| formula | symmetry | case | theory | remark | result | observed |
|---|---|---|---|---|---|---|
| GaAl3Sb4 | Pm | neutral Ga vacancy, 32-atom cell, from the pure elements | r2SCAN+rVV10 | - | formation energy E_f 2.82 eV | - |
| monoclinic Sc₅GeTe₅ | C2/m | (100)-oriented surface, 12.1 Å film | HSE06 | doubtful: it includes the strain energy of another functional's geometry | surface energy 0.96 J m⁻² | - |
| monoclinic dimagnesium tricarbide | C2/m | - | N12 | - | atomic volume 10.5 Å^3/atom | - |
| V6RhCu | Pm-3 | neutral C interstitial, 32-atom cell | HSE12s | - | electronic DOS in a window of about ±0.4 eV centered on the Fermi energy 0.744 states/eV per atom | - |
| tetragonal SrH₄N₂ | I4₁/amd | (110)-oriented surface, 7.7 Å film | rSCAN | - | E_vac − E_VBM 4.60 eV | - |
| AlB2-type MnB2 | P6/mmm | - | PBEsol | not the ground state | electronic DOS in a window of about ±0.4 eV centered on the Fermi energy 0.362 states/eV per atom; spin polarisation in the vicinity of the Fermi level -2.97 %; maximum local spin moment 1.707 Bohr magnetons | ordered moment 2.6 μB (for Mn, 77 K) |
| hexagonal Rh₃Ti₅ | P6₃/mcm | - | rev-vdW-DF2 | - | electronic DOS in a window of about ±0.4 eV centered on the Fermi energy 1.210 states/eV per atom | - |
| Fe2Co3 | R-3m | (0001) surface, 12.1 Å film | LDA | - | work function Φ 4.69 eV | - |